Task: estimate the transition-state theory on ωB97M-V//r²SCAN+rVV10 result for the reaction O-H* + Hf(NEtMe)4 → O-Hf(NEtMe)3* + HNEtMe (Hf(NEtMe)4 = tetrakis(ethylmethylamido)hafnium) at a full inhibitor layer of acetic acid (bound by AcOH + OH* → C2H3O2* + H2O; 3.4 per nm²) on amorphous SiO2 with 4.1 OH per nm² (1.45 nm² cell, gas at 10 Pa) (remark: not checked against measurements; from a constrained structure, not a true saddle; one patch of a glass that a learned potential made; the slab has a lower form; with estimated vibrations).
Answer: log10 of the net rate per site in s⁻¹, ignoring competing reactions (150 °C) -2.6, log10 of the net rate per site in s⁻¹, ignoring competing reactions (250 °C) -3.6 and log10 of the net rate per site in s⁻¹, ignoring competing reactions (350 °C) -4.3